Calculated properties

Q: What does rev-vdW-DF2 give for CH3CH2C(O)CHCCHCHCH adsorbed on the Ru(0001) surface?
A: The nearest surface Ru distance from adsorbate C is 2.07 Å, the nearest surface Ru distance from adsorbate H is 2.00 Å, the nearest surface Ru distance from adsorbate O is 2.06 Å, the d_max(C-H) within the adsorbate is 1.15 Å, the longest C–C bond in the adsorbed species is 1.53 Å and the d(C–O) in the adsorbate is 1.30 Å.